Calculated properties

Cs2WCl4I2 (I4/mmm); r2SCAN; density of states within about 0.2 eV of the Fermi level: 1.301 states/eV per atom
WO3 (P6322); WC; computed smallest direct gap: 1.348 eV; vs measured: WO3 (P21/c): smallest direct gap = 3.5 eV (direct optical gap, photoelectrochemical)